Q: What does rev-vdW-DF2 give for CF3C(O)O adsorbed on Rh(211)?
A: The shortest bond from adsorbate O to surface Rh is 2.08 Å, the O-C bond length within the adsorbate is 1.26 Å, the C-C bond length within the adsorbate is 1.55 Å and the longest C-F bond length within the adsorbate is 1.36 Å.